Q: What does optB88-vdW//rev-vdW-DF2 give for the reaction Ir(C2H4)2(Cp)* + O* → Ir(cyclo[CCHCHCHCH])(C2H4)2* + OH* on Ir(111) precovered with 7.4 O per nm² (slab cell with a surface area of 1.61 nm²) (remark: the same calculation in rev-vdW-DF2 missed its lab check on clean surfaces' barriers)?
A: The barrier height from the separately adsorbed reactants is 0.85 eV.

Task: estimate the optB88-vdW//rev-vdW-DF2 result for the reaction Rh(C2H4)2(Cp)* + O* → Rh(C2H4)2* + cyclo[CH(O)CHCHCHCH]* on Rh(111) precovered with 10.2 O per nm² (slab cell with a surface area of 1.57 nm²) (remark: the same calculation in rev-vdW-DF2 missed its lab check on clean surfaces' barriers; includes a transfer of charge that depends on the cell, and is probably overstated; only an estimate, as no saddle converged).
Answer: barrier height from the separately adsorbed reactants 1.49 eV